DFT results

* Ba2Au4Zn3Sn (P-4m2, no. 115): DFT-r2SCAN mean net atomic charge of Ba from Bader analysis 1.33 e, mean net atomic charge of Au from Bader analysis -0.96 e, mean net atomic charge of Zn from Bader analysis 0.30 e, mean net atomic charge of Sn from Bader analysis 0.26 e
* BiMnInO6 (P-31c, no. 163): r2SCAN+U mean net atomic charge of Bi from Bader analysis 2.62 e, mean net atomic charge of Mn from Bader analysis 2.03 e, mean net atomic charge of In from Bader analysis 2.06 e, mean net atomic charge of O from Bader analysis -1.12 e
* CuMg(SeO3)2 (C2/m): r2SCAN+U mean net atomic charge of Cu from Bader analysis 1.18 e, mean net atomic charge of Mg from Bader analysis 1.78 e, mean net atomic charge of Se from Bader analysis 2.04 e, mean net atomic charge of O from Bader analysis -1.17 e
* Rb2BiCo3F12 (C2/m, no. 12): r2SCAN+U mean net atomic charge of Rb from Bader analysis 0.94 e, mean net atomic charge of Bi from Bader analysis 2.25 e, mean net atomic charge of Co from Bader analysis 1.70 e, mean net atomic charge of F from Bader analysis -0.77 e
* Rb2Pu3TiO12 (R-3, no. 148): r2SCAN+U mean net atomic charge of Rb from Bader analysis 0.92 e, mean net atomic charge of Pu from Bader analysis 2.71 e, mean net atomic charge of Ti from Bader analysis 2.42 e, mean net atomic charge of O from Bader analysis -1.03 e
* Ce2ScB6C3 (P6/mmm, no. 191): DFT-r2SCAN mean net atomic charge of Ce from Bader analysis 1.74 e, mean net atomic charge of Sc from Bader analysis 1.63 e, mean net atomic charge of B from Bader analysis 0.30 e, mean net atomic charge of C from Bader analysis -2.31 e
* FeCo4Ge (C2/m, no. 12): DFT-r2SCAN mean net atomic charge of Fe from Bader analysis 0.34 e, mean net atomic charge of Co from Bader analysis -0.06 e, mean net atomic charge of Ge from Bader analysis -0.09 e
* Ca3Pt5Zn6 (Pmmn): DFT-r2SCAN mean net atomic charge of Ca from Bader analysis 1.42 e, mean net atomic charge of Pt from Bader analysis -1.22 e, mean net atomic charge of Zn from Bader analysis 0.31 e
* Cu5Zn5Ga2 (R-3m, no. 166): DFT-r2SCAN mean net atomic charge of Cu from Bader analysis -0.20 e, mean net atomic charge of Zn from Bader analysis 0.21 e, mean net atomic charge of Ga from Bader analysis -0.02 e
* LaScSi3 (Cmcm, no. 63): DFT-r2SCAN mean net atomic charge of La from Bader analysis 1.34 e, mean net atomic charge of Sc from Bader analysis 1.49 e, mean net atomic charge of Si from Bader analysis -0.94 e
* iseite (Mn2Mo3O8): r2SCAN+U mean net atomic charge of Mn from Bader analysis 1.56 e, mean net atomic charge of Mo from Bader analysis 2.15 e, mean net atomic charge of O from Bader analysis -1.20 e
* MgPd12Ga3 (P4/mmm): DFT-r2SCAN mean net atomic charge of Mg from Bader analysis 1.62 e, mean net atomic charge of Pd from Bader analysis -0.31 e, mean net atomic charge of Ga from Bader analysis 0.70 e
* K4PbSi2Se6 (C2, no. 5): r2SCAN+rVV10 mean net atomic charge of K from Bader analysis 0.80 e, mean net atomic charge of Pb from Bader analysis 0.98 e, mean net atomic charge of Si from Bader analysis 1.66 e, mean net atomic charge of Se from Bader analysis -1.25 e
* Mg3GaBi2 (C2/m): r2SCAN+rVV10 mean net atomic charge of Mg from Bader analysis 1.52 e, mean net atomic charge of Ga from Bader analysis -0.98 e, mean net atomic charge of Bi from Bader analysis -1.79 e
* Rb3U3VS8 (R-3m): r2SCAN+rVV10 mean net atomic charge of Rb from Bader analysis 0.81 e, mean net atomic charge of U from Bader analysis 2.03 e, mean net atomic charge of V from Bader analysis 1.38 e, mean net atomic charge of S from Bader analysis -1.24 e
* CrHP2O7·7H2O (P-1, no. 2): r2SCAN+U+rVV10 mean net atomic charge of Cr from Bader analysis 1.99 e, mean net atomic charge of H from Bader analysis 0.65 e, mean net atomic charge of P from Bader analysis 3.87 e, mean net atomic charge of O from Bader analysis -1.39 e